First-principles data

Sr2Ca2GeTe2 (Fdd2), (110) surface; r2SCAN+rVV10; E$_{vac}$ − E$_{VBM}$: 3.6 eV
O$_7$P$_2$Th (Pca2$_1$), (010)-oriented surface; r2SCAN meta-GGA; E$_{vac}$ − E$_{VBM}$: 7.8 eV
N$_2$WZn (P6$_3$/mmc), (0001)-oriented surface; r2SCAN meta-GGA; E$_{vac}$ − E$_{VBM}$: 4.5 eV
MgTiN2 (Pnma), (010) surface; r2SCAN meta-GGA; E$_{vac}$ − E$_{VBM}$: 4.8 eV
CuO$_3$Ta (R$\bar{3}$c), (10$\bar{1}$0)-oriented surface; r2SCAN+rVV10; E$_{vac}$ − E$_{VBM}$: 4.9 eV
Sc4N3H3 (C2/m), (001) surface; r2SCAN meta-GGA; E$_{vac}$ − E$_{VBM}$: 4.9 eV
LiSrBiMoO6 (P21/m), (20-1) surface; r2SCAN meta-GGA; E$_{vac}$ − E$_{VBM}$: 5.4 eV
CdH$_6$N$_2$O$_6$P$_2$ (P2$_1$), (10$\bar{1}$)-oriented surface; r2SCAN+D4; E$_{vac}$ − E$_{VBM}$: 7.0 eV
Al$_2$Ca$_3$Li$_2$Mg$_2$N$_6$ (P2$_1$/c), (10$\bar{2}$)-oriented surface; r2SCAN+rVV10; E$_{vac}$ − E$_{VBM}$: 3.4 eV
CaMgPbTe$_3$ (C2/m), (131)-oriented surface; r2SCAN meta-GGA; E$_{vac}$ − E$_{VBM}$: 4.9 eV
Ca$_4$Nb$_2$O$_9$ (P2$_1$/c), (101)-oriented surface; r2SCAN meta-GGA; E$_{vac}$ − E$_{VBM}$: 6.0 eV
BeLi$_2$O$_4$Si (I$\bar{4}$2m), (110)-oriented surface; r2SCAN+rVV10; E$_{vac}$ − E$_{VBM}$: 6.2 eV
BiClSe (Pnma), (101)-oriented surface; r2SCAN meta-GGA; E$_{vac}$ − E$_{VBM}$: 6.2 eV
Cr$_2$O$_{11}$Ta$_2$ (R$\bar{3}$m), (0001)-oriented surface, without spin polarization; r2SCAN+rVV10; E$_{vac}$ − E$_{VBM}$: 8.7 eV
HLi$_2$N (Pnma), (100)-oriented surface; r2SCAN meta-GGA; E$_{vac}$ − E$_{VBM}$: 3.5 eV
InO$_4$V (Pnma), (110)-oriented surface; r2SCAN+rVV10; E$_{vac}$ − E$_{VBM}$: 7.6 eV
AlGa$_7$O$_{12}$ (P$\bar{1}$), (110)-oriented surface; r2SCAN meta-GGA; E$_{vac}$ − E$_{VBM}$: 7.2 eV
Cu$_2$Se$_3$Zr (C2/m), (20$\bar{1}$)-oriented surface; r2SCAN meta-GGA; E$_{vac}$ − E$_{VBM}$: 5.2 eV
Ca$_2$O$_3$Sr (I4/mmm), (110)-oriented surface; r2SCAN meta-GGA; E$_{vac}$ − E$_{VBM}$: 3.9 eV
benitoite-type BaO$_9$Si$_4$, (11$\bar{2}$2)-oriented surface; r2SCAN meta-GGA; E$_{vac}$ − E$_{VBM}$: 6.7 eV
ThB4O8 (C2/m), (021) surface; r2SCAN meta-GGA; E$_{vac}$ − E$_{VBM}$: 7.2 eV
Ca$_4$HfO$_6$ (R$\bar{3}$c), (11$\bar{2}$0)-oriented surface; r2SCAN meta-GGA; E$_{vac}$ − E$_{VBM}$: 4.7 eV
CdAl2SeS3 (Pnma), (001) surface; r2SCAN+rVV10; E$_{vac}$ − E$_{VBM}$: 6.4 eV
In2SiF6 (Fm-3m), (111) surface; r2SCAN+rVV10; E$_{vac}$ − E$_{VBM}$: 6.6 eV
InMgS$_4$Sc (P4$_1$22), (110)-oriented surface; r2SCAN+rVV10; E$_{vac}$ − E$_{VBM}$: 6.4 eV
Al$_7$Mg$_4$Na$_{15}$O$_{30}$Sn$_4$ (C2), (001)-oriented surface; r2SCAN meta-GGA; E$_{vac}$ − E$_{VBM}$: 1.7 eV
InSe$_3$Tl$_2$ (Ibam), (310)-oriented surface; r2SCAN+rVV10; E$_{vac}$ − E$_{VBM}$: 4.7 eV
Na2Ti3O7 (P21/m), (001) surface; r2SCAN meta-GGA; E$_{vac}$ − E$_{VBM}$: 5.4 eV
CsGeRhS$_3$Se (R$\bar{3}$), (0001)-oriented surface; r2SCAN meta-GGA; E$_{vac}$ − E$_{VBM}$: 4.2 eV
SrSO4 (I41/amd), (100) surface; r2SCAN meta-GGA; E$_{vac}$ − E$_{VBM}$: 7.3 eV
N$_2$NiO$_6$ (R$\bar{3}$), (02$\bar{2}$1)-oriented surface; r2SCAN+U+rVV10; E$_{vac}$ − E$_{VBM}$: 7.8 eV
GeNb2Te2Se2 (P21/c), (100) surface; r2SCAN+rVV10; E$_{vac}$ − E$_{VBM}$: 4.6 eV